Computed values

thermal ALD of W on W(110) from WF6, then HI, then H2, doses: 10 Pa for 2 s then 100 Pa for 10 s then 100 Pa for 10 s, with 5 s purges; a mean-field microkinetic model on rev-vdW-DF2 (worse than guessing on published processes) (remark: this model missed its lab check; by-products leave only because the model's crowding weakens their binding; self-limited growth); net W growth per cycle (300 °C): 2.1 atoms/nm²; net W growth per cycle (400 °C): 2.2 atoms/nm²